{"compound": "(0001)-oriented ScInSe2 surface", "space_group": "R-3m, no. 166", "method": "r2SCAN", "ionization potential [eV]": 4.53}
{"compound": "(010)-oriented CsSnBi surface", "space_group": "C2221, no. 20", "method": "r2SCAN", "ionization potential [eV]": 3.30}